DFT results

Zr3GeN (Cmcm) (spin-orbit: if heavy) was studied in DFT (r2SCAN), where its resistivity at 300 K of a square wire 8 nm wide in r2SCAN, with any correction for spin-orbit coupling equals 28.6 μΩ cm.